{"formula": "SrHOI", "sg": "C2/m", "xc": "HSE06", "formation energy per atom [eV per atom]": -2.0}
{"formula": "LaIrZn", "sg": "Pnma", "xc": "r2SCAN+SOC", "remark": "doubtful: it includes the strain energy of another functional's geometry", "formation energy per atom [eV per atom]": -0.6}